- bare W(110) surface, full inhibitor layer of butanethiol (bound by BuSH → C4H9* + S* + ½ H2), 1.48 nm² surface unit cell, packing density 2.7 molecules/nm²: r2SCAN+rVV10 (remark: the first product reacted further; this form may be reached only by further steps) widest pinhole diameter upon removal of the most weakly adsorbed molecule 4.2 Å, A_vdW/A_surface, with A_vdW the area covered by the molecules' van der Waals spheres 0.89, largest gap diameter 1.8 Å, mean z_top of the molecules above the surface 5.2 Å
- polar orthorhombic (Pca21) Hf0.5Zr0.5O2 with Ge on 6.25% of the cation sites and uncompensated vacancies on 3.12% of the O sites, stress-free, one quasi-random Hf15Zr15Ge2O62 cell, uniform polarization reversal with the polar and spacer layers swapping roles: r2SCAN+rVV10 average anion displacement during polarization switching, measured against the cations 0.486 Å, average effective charge carried by an anion during switching -1.94 e
- zinc-blende ZnSe, hydrogen in an interstitial position: HSE (remark: the host's gap may be too narrow) transition level ε(+/-) measured from the VBM 1.72 eV, transition level ε(+/-) measured down from the CBM 0.70 eV
- reaction SbH₂(SiH₃)(g) + e⁻ → SbH₂⁻(g) + SiH₃⁺(g) + e⁻: ωB97M-V//ωB97X-D3(BJ) (remark: not checked against measurements) reaction threshold energy from thermochemistry at 0 K 9.12 eV
- ligand exchange [Ni(H₂O)₆]²⁺ + C₂H₄NO₂⁻ ⇄ [Ni(C₂H₄NO₂)(H₂O)₄]⁺ + 2 H₂O in aqueous medium, ligand, in any protonation state: acetohydroxamate: PBE0-D3(BJ)/SMD//B3LYP-D4 with 12 explicit outer waters (remark: the same calculation in ωB97M-V/SMD missed its lab check; the method's mean absolute error on like measurements is 2.2 log units) log10 of the association constant at 25 °C 10.0
- amorphous In-Ga-Zn oxide (In:Ga:Zn = 1:1:2), Zn atom (bonded to 4 O at 1.91 to 2.09 Å), defect-free, quenched sample 5: LAK on r2SCAN geometries (remark: such values missed their lab check; a learned potential made the glass) zinc-67 quadrupolar coupling C_Q -22.1 MHz
- amorphous-phase InGaZnO₄, O atom (neighbours Ga at 1.87 Å (which has 4 O), In at 2.07 Å (5 O), In at 2.13 Å (4 O); 3.26 Å from the defect) at an O vacancy (charge 0; the missing O was bonded to 2 In and 1 Ga; nearest metals In at 1.9 Å, In at 1.9 Å, Ga at 3.0 Å, In at 3.1 Å and Ga at 3.5 Å): HSE06 ΔSCF on r2SCAN geometries (remark: not checked against measurements; a learned potential made the glass) ΔBE(O 1s) relative to the O mean in the defect-free film -0.46 eV
- reaction Rh(hfac)(CO)2* + O* → Rh(hfac)(CO)* + CO2* on Rh(211), hfac: hexafluoroacetylacetonate: RPBE//rev-vdW-DF2 (remark: this method puts whole depositions too far uphill) Δ_rE for separately adsorbed species 0.43 eV